compound; system; method; remark; result
gaseous COCl2; name: carbonyl chloride; PBE0-D3(BJ)//ωB97X-D3(BJ); -; "vertical ionization energy 11.58 eV; adiabatic ionization energy 11.24 eV"
gaseous InCl2(NC4H8); name: dichloro(pyrrolidino)indium; B2GP-PLYP-D3(BJ)//ωB97X-D3(BJ); not checked against measurements; "vertical ionization energy 8.52 eV; vertical electron affinity 0.47 eV; adiabatic electron affinity 1.81 eV; anion vertical detachment energy 2.59 eV"
gaseous RhI(CO)2; name: dicarbonyliodorhodium; r²SCAN-D4//ωB97X-D3(BJ); not checked against measurements; "vertical ionization energy 8.81 eV; adiabatic ionization energy 8.76 eV; adiabatic electron affinity 2.49 eV"
gaseous Mn(O2CH); name: (formato)manganese; ωB97M-V//ωB97X-D3(BJ); not checked against measurements; "vertical ionization energy 7.43 eV; adiabatic ionization energy 7.21 eV; vertical electron affinity 0.90 eV; adiabatic electron affinity 1.03 eV; anion vertical detachment energy 1.39 eV"
gaseous BiI3; name: bismuth triiodide; ωB97M-V//ωB97X-D3(BJ); not checked against measurements; "vertical ionization energy 9.10 eV; adiabatic ionization energy (the cation is rearranged) 8.84 eV; adiabatic electron affinity 2.60 eV"
gaseous InCl(OiPr); name: chloro(isopropoxo)indium; ωB97M-V//ωB97X-D3(BJ); not checked against measurements; "vertical ionization energy 8.43 eV; vertical electron affinity 2.28 eV; adiabatic electron affinity 2.99 eV; anion vertical detachment energy 3.48 eV"
gaseous ClF4; name: chlorine tetrafluoride; ωB97M-V//ωB97X-D3(BJ); not checked against measurements; "vertical ionization energy 12.65 eV; adiabatic ionization energy 10.97 eV; vertical electron affinity 3.84 eV; adiabatic electron affinity 5.29 eV; anion vertical detachment energy 6.21 eV"
gaseous ReF5; name: rhenium pentafluoride; B2GP-PLYP-D3(BJ)//ωB97X-D3(BJ); not checked against measurements; "vertical ionization energy 10.52 eV; adiabatic ionization energy 10.22 eV; vertical electron affinity 2.09 eV; adiabatic electron affinity 3.28 eV; anion vertical detachment energy 4.06 eV"
gaseous MoCl2(OH); name: dichloro(hydroxo)molybdenum; PBE0-D3(BJ)//ωB97X-D3(BJ); not checked against measurements; "vertical ionization energy 8.96 eV; adiabatic ionization energy 8.44 eV; vertical electron affinity 1.05 eV; adiabatic electron affinity 1.77 eV; anion vertical detachment energy 2.86 eV"
gaseous NbOF; name: fluorooxoniobium; ωB97M-V//ωB97X-D3(BJ); not checked against measurements; "vertical ionization energy 8.02 eV; adiabatic ionization energy 7.92 eV"
gaseous Zn(NMe2)2; name: bis(dimethylamido)zinc; ωB97M-V//ωB97X-D3(BJ); not checked against measurements; "vertical ionization energy 7.66 eV; adiabatic ionization energy 7.40 eV"
gaseous W(OH)2; name: dihydroxotungsten; CCSD(T)//ωB97X-D3(BJ); "not checked against measurements; a ground state's spin is unsure"; "vertical ionization energy 7.02 eV; adiabatic ionization energy 6.99 eV; adiabatic electron affinity 0.52 eV"
gaseous Te(iPr)2; name: diisopropyltellurium; B2GP-PLYP-D3(BJ)//ωB97X-D3(BJ); not checked against measurements; "vertical ionization energy 7.45 eV; adiabatic ionization energy 7.40 eV"
gaseous Mn(MeCp)(CO)2; name: dicarbonyl(methylcyclopentadienyl)manganese; B2GP-PLYP-D3(BJ)//ωB97X-D3(BJ); "not checked against measurements; a ground state's spin is unsure; spin-contaminated"; "vertical ionization energy 7.00 eV; vertical electron affinity 0.43 eV; adiabatic electron affinity 0.93 eV"
gaseous WCp2H2; name: bis(cyclopentadienyl)dihydridotungsten; r²SCAN-D4//ωB97X-D3(BJ); not checked against measurements; "vertical ionization energy 6.22 eV; adiabatic ionization energy 6.07 eV"
gaseous GaH(OH); name: hydrido(hydroxo)gallium; PBE0-D3(BJ)//ωB97X-D3(BJ); not checked against measurements; "vertical ionization energy 8.33 eV; adiabatic ionization energy 7.31 eV; vertical electron affinity 0.94 eV; adiabatic electron affinity 1.33 eV; anion vertical detachment energy 1.79 eV"
gaseous Al(vinyl)2; name: divinylaluminium; CCSD(T)//ωB97X-D3(BJ); not checked against measurements; "vertical ionization energy 7.21 eV; adiabatic ionization energy 6.30 eV; vertical electron affinity 0.80 eV; adiabatic electron affinity 1.21 eV; anion vertical detachment energy 1.51 eV"
gaseous PF4; name: phosphorus tetrafluoride; PBE0-D3(BJ)//ωB97X-D3(BJ); not checked against measurements; "vertical ionization energy 10.80 eV; adiabatic ionization energy 7.71 eV; vertical electron affinity 1.47 eV; adiabatic electron affinity 2.87 eV; anion vertical detachment energy 4.16 eV"
gaseous CuCp(OH2); name: aqua(cyclopentadienyl)copper; r²SCAN-D4//ωB97X-D3(BJ); not checked against measurements; "vertical ionization energy 6.75 eV; adiabatic ionization energy (the cation is rearranged) 6.57 eV; vertical electron affinity 0.35 eV; adiabatic electron affinity (the anion is in loosely held pieces) 0.40 eV; anion vertical detachment energy (the anion is in loosely held pieces) 1.89 eV"
gaseous Ru(allyl)(CO); name: (allyl)(carbonyl)ruthenium; B2GP-PLYP-D3(BJ)//ωB97X-D3(BJ); not checked against measurements; "vertical ionization energy 7.76 eV; adiabatic ionization energy 6.96 eV"
gaseous AlMe2(dmae); name: (2-dimethylaminoethoxo)dimethylaluminium; ωB97M-V//ωB97X-D3(BJ); not checked against measurements; "vertical ionization energy 8.65 eV; adiabatic ionization energy 8.02 eV"
gaseous HfF(NH2); name: amidofluorohafnium; PBE0-D3(BJ)//ωB97X-D3(BJ); "not checked against measurements; the spin-orbit correction may lower a closed shell slightly too much"; "vertical ionization energy 7.06 eV; adiabatic ionization energy 6.73 eV; vertical electron affinity 0.46 eV; adiabatic electron affinity 0.49 eV"
gaseous BCl3(PH3); name: trichloro(phosphine)boron; ωB97M-V//ωB97X-D3(BJ); not checked against measurements; "vertical ionization energy 10.44 eV; adiabatic electron affinity 0.57 eV; anion vertical detachment energy 1.90 eV"
gaseous Ta(SiCl3)Cl4; name: tetrachloro(trichlorosilyl)tantalum; r²SCAN-D4//ωB97X-D3(BJ); not checked against measurements; "vertical ionization energy 9.26 eV; adiabatic ionization energy (the cation is rearranged) 8.33 eV; vertical electron affinity 2.09 eV; adiabatic electron affinity (the anion is rearranged) 2.78 eV; anion vertical detachment energy (the anion is rearranged) 3.28 eV"